Computed values

## amorphous Al₂O₃ surface with an OH density of 7.2 nm⁻², tetrakis(dimethylamido)titanium adsorbed, A = 1.11 nm² per cell
r2SCAN+rVV10 results
remark: one patch of a glass that a learned potential made; the slab has a lower form
minimum N(molecule)–Al(surface) distance: 1.98 Å
minimum N(molecule)–H(surface) distance: 2.06 Å
largest Ti-N bond stretch on adsorption: 14 %
net charge of the adsorbed molecule by Bader charge analysis: 0.04 e